Simulation summary

HISS+SOC gives CClN in R3m an effective mass of electrons of 1.00 m0. r2SCAN meta-GGA predicts that tetragonal Mg3Cd2ZnS6 in P-4m2, tetragonal has an effective mass of electrons of 0.24 m0.